Within HSE06 on r2SCAN geometries, an In atom (bonded to 4 O; 2.79 Å from the defect) at interstitial H (charge +1; as a hydroxyl; nearest metals Zn at 2.5 Å, Ga at 2.7 Å, In at 2.8 Å, Zn at 3.0 Å and Zn at 3.1 Å) in amorphous mixed oxide of indium, gallium and zinc in the atomic proportions 1:3:6 (remark: such values missed their lab check, which had only other elements; a learned potential made the glass) is found to have a ¹¹⁵In quadrupolar coupling constant C_Q of -156 MHz. An In atom (bonded to 5 O; 3.69 Å from the defect) at interstitial H (charge +1; as a hydroxyl; nearest metals Ga at 2.4 Å, Ga at 2.6 Å, In at 2.8 Å, In at 3.1 Å and Zn at 3.3 Å) in a-InGaZnO4 (low density, 5.24 g/cc) was studied in r²SCAN (remark: such values missed their lab check, which had only other elements; a learned potential made the glass; includes a lasting rearrangement of the glass), where its ¹¹⁵In quadrupolar coupling constant C_Q equals -237 MHz and its quadrupolar asymmetry parameter η_Q equals 0.52. Within HSE06 on r2SCAN geometries, an In atom (bonded to 5 O; 3.85 Å from the defect) at interstitial H (charge -1; as a hydroxyl; nearest metals In at 2.4 Å, Ga at 2.6 Å, In at 2.8 Å, Ga at 3.1 Å and Ga at 3.3 Å) in amorphous In-Ga oxide (In:Ga = 1:1) (remark: such values missed their lab check, which had only other elements; a learned potential made the glass; metals trap two of the electrons, and in HSE06 such forms are almost never as stable as charge +1) is found to have a ¹¹⁵In quadrupolar coupling constant C_Q of 202 MHz. Within LAK on r2SCAN geometries, an In atom (with a share of the trapped electrons; neighbours O at 2.22, 2.24, 2.25 and 2.31 Å; nearest metal Ga at 2.75 Å; 1.69 Å from the defect) at an O vacancy holding one H (charge -1; as H on metal; the missing O was bonded to 1 In and 2 Ga; nearest metals Ga at 1.6 Å, In at 1.7 Å, Ga at 2.1 Å, Ga at 3.2 Å and Ga at 3.8 Å) in amorphous In-Ga-O with In:Ga = 1:2 (remark: such values missed their lab check, which had only other elements; a learned potential made the glass; metals trap two of the electrons, and in HSE06 such forms are almost never as stable as charge +1) is found to have a ¹¹⁵In quadrupolar coupling constant C_Q of -210 MHz and a quadrupolar asymmetry parameter η_Q of 0.81. An In atom (bonded to 6 O; 3.70 Å from the defect) at interstitial H (charge +1; as a hydroxyl; nearest metals In at 2.4 Å, In at 2.6 Å, In at 2.7 Å, Ga at 2.8 Å and Ga at 2.8 Å) in amorphous mixed oxide of indium, gallium and zinc in the atomic proportions 4:1:1 was studied in r²SCAN (remark: such values missed their lab check, which had only other elements; a learned potential made the glass; includes a lasting rearrangement of the glass), where its ¹¹⁵In quadrupolar coupling constant C_Q equals -208 MHz and its quadrupolar asymmetry parameter η_Q equals 0.69. An In atom (bonded to 6 O; 3.49 Å from the defect) at an O vacancy holding two H (charge 0; as two H on metals; the missing O was bonded to 1 In, 2 Ga and 1 Zn; nearest metals Ga at 2.0 Å, Ga at 2.2 Å, In at 2.3 Å, Zn at 2.8 Å and Ga at 3.4 Å) in amorphous In-Ga-Zn oxide (In:Ga:Zn = 2:3:1) was studied in LAK on r2SCAN geometries (remark: such values missed their lab check, which had only other elements; a learned potential made the glass), where its ¹¹⁵In quadrupolar coupling constant C_Q equals -253 MHz. Within r²SCAN, an In atom (bonded to 5 O; 3.89 Å from the defect) at interstitial H (charge -1; as H on metal; nearest metals In at 1.8 Å, In at 2.7 Å, Zn at 2.9 Å, In at 2.9 Å and Zn at 3.5 Å) in amorphous In-Zn oxide (In:Zn = 1:1) (remark: such values missed their lab check, which had only other elements; a learned potential made the glass; the structure isn't a minimum in HSE06; usually not the lowest form at this charge) is found to have a ¹¹⁵In quadrupolar coupling constant C_Q of -188 MHz and a quadrupolar asymmetry parameter η_Q of 0.70. Within LAK on r2SCAN geometries, an In atom (bonded to 5 O; 3.52 Å from the defect) at interstitial H (charge -1; as H on metal; nearest metals Zn at 1.6 Å, In at 2.0 Å, In at 3.3 Å, In at 3.3 Å and Zn at 3.4 Å) in amorphous In-Ga-Zn oxide (In:Ga:Zn = 5:1:6) (remark: such values missed their lab check, which had only other elements; a learned potential made the glass; usually not the lowest form at this charge) is found to have a ¹¹⁵In quadrupolar coupling constant C_Q of 235 MHz. An In atom (bonded to 5 O at 2.03 to 2.32 Å) in amorphous mixed oxide of indium, gallium and zinc in the atomic proportions 10:1:1 (undefected host, quenched structure no. 5) was studied in LAK on r2SCAN geometries (remark: such values missed their lab check, which had only other elements; a learned potential made the glass), where its ¹¹⁵In quadrupolar coupling constant C_Q equals 314 MHz. An In atom (bonded to 4 O; to 5 O without the defect; 2.14 Å from the defect) at an O vacancy (charge 0; the missing O was bonded to 1 In, 1 Ga and 2 Zn; nearest metals Ga at 1.6 Å, Zn at 1.7 Å, In at 2.1 Å, Zn at 2.6 Å and Ga at 3.3 Å) in amorphous mixed oxide of indium, gallium and zinc in the atomic proportions 1:1:4 was studied in LAK on r2SCAN geometries (remark: such values missed their lab check, which had only other elements; a learned potential made the glass), where its ¹¹⁵In quadrupolar coupling constant C_Q equals 220 MHz. An In atom (bonded to 5 O at 2.05 to 2.33 Å) in amorphous mixed oxide of indium, gallium and zinc in the atomic proportions 3:2:1 (undefected host, quenched structure no. 5) was studied in LAK on r2SCAN geometries (remark: such values missed their lab check, which had only other elements; a learned potential made the glass), where its ¹¹⁵In quadrupolar coupling constant C_Q equals -313 MHz. An In atom (bonded to 5 O; 3.20 Å from the defect) (the lower in coupling of 2 such) at interstitial H (charge -1; as H on metal; nearest metals In at 1.8 Å, In at 2.0 Å, In at 3.1 Å, In at 3.2 Å and In at 3.2 Å) in a-In2O3 was studied in r²SCAN (remark: such values missed their lab check, which had only other elements; a learned potential made the glass; usually not the lowest form at this charge; the sign means little, as η is near 1), where its ¹¹⁵In quadrupolar coupling constant C_Q equals -231 MHz and its quadrupolar asymmetry parameter η_Q equals 0.92. An In atom (bonded to 5 O; 3.70 Å from the defect) at an O vacancy with one H 3.5 Å away (charge -1; as H on metal; the missing O was bonded to 1 In and 3 Zn; the metals nearest to the vacant site are Zn at 1.5 Å, Zn at 2.0 Å, Zn at 2.1 Å, In at 2.1 Å and In at 3.5 Å) in amorphous In-Zn oxide (In:Zn = 1:3) was studied in HSE06 on r2SCAN geometries (remark: such values missed their lab check, which had only other elements; a learned potential made the glass; it may ionize in a larger cell; metals trap two of the electrons, and in HSE06 such forms are almost never as stable as charge +1), where its ¹¹⁵In quadrupolar coupling constant C_Q equals -173 MHz. Within r2SCAN with semicore states, an In atom (bonded to 6 O at 2.10 to 2.49 Å) in amorphous In-Zn-O with In:Zn = 5:1 (undefected host, quenched structure no. 3) (remark: such values missed their lab check, which had only other elements; a learned potential made the glass) is found to have a ¹¹⁵In quadrupolar coupling constant C_Q of 339 MHz. Within LAK on r2SCAN geometries, an In atom (bonded to 5 O at 2.02 to 2.27 Å) in amorphous In-Ga oxide (In:Ga = 3:1) (defect-free, quenched sample 6) (remark: such values missed their lab check, which had only other elements; a learned potential made the glass) is found to have a ¹¹⁵In quadrupolar coupling constant C_Q of -285 MHz. An In atom (bonded to 5 O; to 6 O without the defect; 2.83 Å from the defect) at an O vacancy (charge 0; the missing O was bonded to 4 In; nearest metals In at 1.4 Å, In at 2.0 Å, In at 2.4 Å, In at 2.8 Å and Zn at 3.7 Å) in amorphous In-Zn-O with In:Zn = 2:1 was studied in r²SCAN (remark: such values missed their lab check, which had only other elements; a learned potential made the glass), where its ¹¹⁵In quadrupolar coupling constant C_Q equals -79 MHz and its quadrupolar asymmetry parameter η_Q equals 0.47. An In atom (bonded to 5 O at 2.04 to 2.28 Å) in amorphous mixed oxide of indium, gallium and zinc in the atomic proportions 2:1:3 (undefected host, quenched structure no. 3) was studied in r2SCAN with semicore states (remark: such values missed their lab check, which had only other elements; a learned potential made the glass), where its ¹¹⁵In quadrupolar coupling constant C_Q equals -233 MHz. Within HSE06 on r2SCAN geometries, an In atom (bonded to 5 O and 1 H; to 5 O without the defect; 2.25 Å from the defect) at an O vacancy with one H 2.9 Å away (charge -1; as H on metal; the missing O was bonded to 2 In, 1 Ga and 1 Zn; the metals nearest to the vacant site are Ga at 1.4 Å, In at 2.0 Å, In at 2.2 Å, Zn at 2.4 Å and Ga at 3.2 Å) in amorphous mixed oxide of indium, gallium and zinc in the atomic proportions 3:1:1 (remark: such values missed their lab check, which had only other elements; a learned potential made the glass; the structure isn't a minimum in HSE06; it may ionize in a larger cell; metals trap two of the electrons, and in HSE06 such forms are almost never as stable as charge +1; the sign means little, as η is near 1) is found to have a ¹¹⁵In quadrupolar coupling constant C_Q of 258 MHz. An In atom (bonded to 5 O and 1 H; to 6 O without the defect; 2.02 Å from the defect) at an O vacancy holding two H (charge 0; as two H on metals; the missing O was bonded to 2 In, 1 Ga and 1 Zn; nearest metals In at 2.0 Å, In at 2.2 Å, Ga at 2.3 Å, Zn at 2.8 Å and Ga at 3.3 Å) in amorphous mixed oxide of indium, gallium and zinc in the atomic proportions 3:1:2 was studied in r²SCAN (remark: such values missed their lab check, which had only other elements; a learned potential made the glass; includes a lasting rearrangement of the glass; the sign means little, as η is near 1), where its ¹¹⁵In quadrupolar coupling constant C_Q equals -181 MHz and its quadrupolar asymmetry parameter η_Q equals 0.93. An In atom (bonded to 5 O; 2.59 Å from the defect) at an O vacancy holding one H (charge +1; as H on metal; the missing O was bonded to 1 In and 2 Ga; nearest metals Ga at 1.7 Å, Ga at 1.8 Å, In at 2.6 Å, Ga at 3.3 Å and In at 3.7 Å) in amorphous In-Ga-O with In:Ga = 1:5 was studied in r²SCAN (remark: such values missed their lab check, which had only other elements; a learned potential made the glass), where its ¹¹⁵In quadrupolar coupling constant C_Q equals -271 MHz and its quadrupolar asymmetry parameter η_Q equals 0.73. An In atom (bonded to 5 O at 2.07 to 2.17 Å) in amorphous In-Zn-O with In:Zn = 1:2 (undefected host, quenched structure no. 3) was studied in LAK on r2SCAN geometries (remark: such values missed their lab check, which had only other elements; a learned potential made the glass), where its ¹¹⁵In quadrupolar coupling constant C_Q equals 120 MHz. An In atom (bonded to 6 O at 2.12 to 2.31 Å) in amorphous mixed oxide of indium, gallium and zinc in the atomic proportions 5:1:3 (undefected host, quenched structure no. 6) was studied in r2SCAN with semicore states (remark: such values missed their lab check, which had only other elements; a learned potential made the glass; the sign means little, as η is near 1), where its ¹¹⁵In quadrupolar coupling constant C_Q equals -201 MHz. Within r2SCAN with semicore states, an In atom (bonded to 6 O at 2.15 to 2.20 Å) in amorphous In-Ga-O with In:Ga = 2:1 (undefected host, quenched structure no. 6) (remark: such values missed their lab check, which had only other elements; a learned potential made the glass; the sign means little, as η is near 1) is found to have a ¹¹⁵In quadrupolar coupling constant C_Q of -74 MHz. Within r²SCAN, an In atom (bonded to 4 O; 2.62 Å from the defect) at interstitial H (charge +1; as a hydroxyl; nearest metals Ga at 2.5 Å, In at 2.6 Å, In at 2.7 Å, Ga at 2.9 Å and Zn at 3.0 Å) in amorphous mixed oxide of indium, gallium and zinc in the atomic proportions 1:1:2 (remark: such values missed their lab check, which had only other elements; a learned potential made the glass) is found to have a ¹¹⁵In quadrupolar coupling constant C_Q of -264 MHz and a quadrupolar asymmetry parameter η_Q of 0.30. Within LAK on r2SCAN geometries, an In atom (bonded to 6 O at 2.10 to 2.33 Å) in amorphous In-Ga-Zn oxide (In:Ga:Zn = 2:1:2) (defect-free, quenched sample 7) (remark: such values missed their lab check, which had only other elements; a learned potential made the glass) is found to have a ¹¹⁵In quadrupolar coupling constant C_Q of -217 MHz. An In atom (bonded to 6 O at 2.09 to 2.36 Å) in amorphous In-Ga-Zn oxide (In:Ga:Zn = 1:2:1) (defect-free, quenched sample 5) was studied in r2SCAN with semicore states (remark: such values missed their lab check, which had only other elements; a learned potential made the glass), where its ¹¹⁵In quadrupolar coupling constant C_Q equals 258 MHz.